Simulation summary

1. ZrCrNb2C4 [C2/m]: GGA-PBEsol enthalpy of formation -0.45 eV/atom
2. MgGe2 [#166]: HSE enthalpy of formation -0.02 eV/atom
3. Al3B3N4P2 [P3m1]: r2SCAN+rVV10 enthalpy of formation -0.70 eV/atom
4. AgCu2HfSe4 [#121]: GGA-PBEsol enthalpy of formation -0.41 eV/atom
5. Al2Co5Ni [#139]: GGA-PBEsol enthalpy of formation -0.22 eV/atom
6. LiVOsSn [#216]: MS0 enthalpy of formation -0.28 eV/atom
7. ordered Hg0.75Zn0.25S0.5Se0.5 [#156]: GGA-PBEsol enthalpy of formation -0.28 eV/atom
8. Pt5CuSi [#123]: r2SCAN+SOC enthalpy of formation -0.34 eV/atom
9. NaAuSe [#67]: N12 enthalpy of formation -0.52 eV/atom
10. cesium hexafluorostannate (Cs2SnF6) [#225]: r²SCAN enthalpy of formation -3.00 eV/atom
11. ordered TlAgSe0.5S0.5 [#46]: r²SCAN enthalpy of formation -0.29 eV/atom
12. copper germanate (CuGeO3) [#161]: r²SCAN enthalpy of formation -1.28 eV/atom